Q: What does ωB97M-V/SMD//B3LYP-D4 give for the aqueous cleavage of the In-N bond of In(OH)2(H2O)-NH2 (a cluster model of InN) by acid hydrolysis with H3O⁺ (3 further explicit waters, etchant at 1 mol/L, hydrolysis) (remark: this method missed its lab check; the metal has fewer neighbors than in many solids, so may react far more easily than its film; the metal may hold too few waters; ωB97M-V's barriers on metals are below measured ones)?
A: The in vacuo electronic energy contribution to the free energy of activation at 25 °C is 31.3 kJ mol⁻¹, the continuum solvation correction ΔΔG_solv to the free-energy barrier at 25 °C is 17.9 kJ mol⁻¹, the ZPE part of the Gibbs barrier (25 °C) is -2.5 kJ mol⁻¹, the thermal enthalpy component of the free energy barrier at 25 °C is -0.1 kJ mol⁻¹ and the entropic component of the activation free energy (−TΔS, 25 °C) is 0.8 kJ mol⁻¹.

Task: estimate the ωB97M-V/SMD//B3LYP-D4 result for Ge-Si bond oxidation in an aqueous medium with H2O2 as the oxidizing agent (SiGe represented by a Ge(SiH3)(OH)2-SiH3 cluster) (stepwise oxidative pathway, 1 M etchant, 3 added explicit waters) (remark: this method missed its lab check; ωB97M-V's barriers for Ge and SiGe are far above those from measured etch rates).
Answer: in vacuo electronic energy contribution to the free energy of activation at 25 °C -45.7 kJ mol⁻¹, continuum solvation correction ΔΔG_solv to the free-energy barrier at 25 °C 68.5 kJ mol⁻¹, ZPE part of the Gibbs barrier (25 °C) 2.1 kJ mol⁻¹, thermal enthalpy component of the free energy barrier at 25 °C -5.6 kJ mol⁻¹ and entropic component of the activation free energy (−TΔS, 25 °C) 65.5 kJ mol⁻¹

Q: What does ωB97M-V/SMD//B3LYP-D4 give for the breaking of the Si-N bond of the SiN_x model cluster Si(NH2)3-NHSi(NH2)3 by the HF/H3O⁺ pair in water (associative mechanism, 3 additional explicit waters, preformed etchant complex at 1 mol/L) (remark: this method missed its lab check; probably overstates the barrier, as another protonated group would leave first; ωB97M-V's Si-N barriers are far below those from measured etch rates)?
A: The in vacuo electronic energy contribution to the free energy of activation at 25 °C is 48.6 kJ mol⁻¹, the continuum solvation correction ΔΔG_solv to the free-energy barrier at 25 °C is 10.4 kJ mol⁻¹, the ZPE part of the Gibbs barrier (25 °C) is -6.3 kJ mol⁻¹, the thermal enthalpy component of the free energy barrier at 25 °C is 1.1 kJ mol⁻¹ and the entropic component of the activation free energy (−TΔS, 25 °C) is -2.6 kJ mol⁻¹.

Task: estimate the ωB97M-V/SMD//B3LYP-D4 result for the aqueous oxidation of the Si-H bond of Si-H at a corner of a ten-atom cage cut from silicon and capped with H, as on a (111) face (a cluster model of silicon) by HO2⁻ (3 further explicit waters, etchant at 1 mol/L, multistep oxidation) (remark: this method missed its lab check; probably too high, as this functional overestimates saddles with a long O-O bond).
Answer: in vacuo electronic energy contribution to the free energy of activation at 25 °C -55.8 kJ mol⁻¹, continuum solvation correction ΔΔG_solv to the free-energy barrier at 25 °C 92.8 kJ mol⁻¹, ZPE part of the Gibbs barrier (25 °C) -1.8 kJ mol⁻¹, thermal enthalpy component of the free energy barrier at 25 °C 3.8 kJ mol⁻¹ and entropic component of the activation free energy (−TΔS, 25 °C) 47.9 kJ mol⁻¹